* zinc-blende ZnSe, $\mathrm{F_{Se}}$: HSE closest fluorine–zinc distance, charge state +1 2.02 angstrom, F off-site displacement, q = +1 0.63 angstrom, closest fluorine–zinc distance, charge state -1 1.99 angstrom, F off-site displacement, q = -1 1.09 angstrom
* B4 zinc oxide, $\mathrm{F_{O}}$: HSE closest fluorine–zinc distance, charge state +1 2.16 angstrom, F off-site displacement, q = +1 0.00 angstrom